Within G0W0 with spin-orbit coupling, KTlBr4 in I4mm is found to have a theoretical band gap of 3.36 eV. CsRbSi4O9 in P6_3 was studied in r²SCAN, where its volume equals 12.9 Å³/atom. RbMg6(BF4)F12 in P-1 was studied in r²SCAN, where its shear modulus equals 32 GPa and its Young's modulus equals 80 GPa. CrTi3O8 in Cmmm was studied in HSE, where its theoretical least direct gap equals 1.87 eV, its density equals 4.46 g/cm³ and its energy above competing phases equals 68 meV/atom. Li3V4B10F2 in R-3m was studied in r²SCAN, where its bulk modulus equals 171 GPa. Within r²SCAN, FeCoPd10 in P3m1 is found to have a volume of 14.5 Å³/atom. Within r²SCAN, CsMg4Sb2O6F7 in P312 is found to have a bulk modulus of 74 GPa. Within HSE06, as a correction to r²SCAN, the (010) surface of YMg2TaO6 in Pc (against: SiC) is found to have an ionisation energy by HSE06 of 8.17 eV and an electron affinity by HSE06 of 2.21 eV.